polar Pca2_1 Hf0.5Zr0.5O2(001) slab between the (110) faces of two tungsten electrodes shorted together, 8 cation layers thick, ordered cation sublattice, bcc W matched to the film's in-plane cell, single-domain model with abrupt interfaces, polarization taken relative to cubic fluorite, Ta-substituted first electrode plane at the top interface, polarization pointing away from that interface by r²SCAN+rVV10 (remark: not checked against measurements) -> change in the top-interface n-type Schottky barrier height relative to the unmodified interface -0.19 eV
α-cristobalite SiO2(101) with 4.9 single silanols per nm², band of the C-O stretch of CO bonded to Ru (the lower in wavenumber of 2 such; one mode per cell) at the reacting site after the step O-H* + RuCpEt(CO)2 → O-Ru(C5H5)(CO)2* + C2H6, 1.6 nm² cell by GGA-PBEsol (remark: not checked against measurements; the product may have lower forms) -> surface-normal component of the infrared intensity per cell 40 km/mol